Computed values

crystal; system; theory; remark; quadrupole coupling C_Q of ⁷¹Ga [MHz]
amorphous InGaZnO₄ quenched at 270 K/ps; "Ga atom (bonded to 5 O; 3.76 Å from the defect) at interstitial H (charge -1; as a hydroxyl; nearest metals Ga at 2.5 Å, In at 2.7 Å, Zn at 3.0 Å, In at 3.4 Å and In at 3.5 Å)"; LAK on r2SCAN geometries; "such values missed their lab check; a learned potential made the glass; it may ionize in a larger cell; metals trap two of the electrons, and in HSE06 such forms are almost never as stable as charge +1"; -7.4